First-principles data

When Mn on Hf's site in monoclinic HfO2 in P21/c (charge +2, spin 5/2, about C1 symmetry, nucleus: Mn with 6 O at 1.83 to 2.05 Å, part of the defect and with the most spin) is calculated with HSE06 hybrid DFT (remark: transition-metal guests' couplings missed their lab check; the orbital term is left out, and may be large), the manganese-55 hyperfine tensor eigenvalue closest to zero is -71.9 MHz, the intermediate-magnitude principal value of the ⁵⁵Mn hyperfine tensor is -82.0 MHz, the ⁵⁵Mn principal hyperfine coupling constant (largest in magnitude) is -86.1 MHz and the core-polarization contribution to the ⁵⁵Mn isotropic hyperfine constant is -152 MHz.